DFT results

At the HSE level, substitutional B on the Si site with added H near the SiO2/Si(001) interface (7.8 Å into the Si from interface 1) (remark: one site in one model; not checked against measurements) shows a binding energy (positive = bound) relative to interstitial H located 7.1 Å into the Si, with the Fermi level at the Si valence band maximum of 0.91 eV, a binding energy relative to interstitial H at a depth of 7.1 Å in the Si (positive if bound) with the Fermi level at Si midgap of 0.91 eV and a H binding energy referenced to an interstitial site 7.1 Å inside the Si (Fermi energy at the CBM of Si, positive if favorable) of 0.25 eV.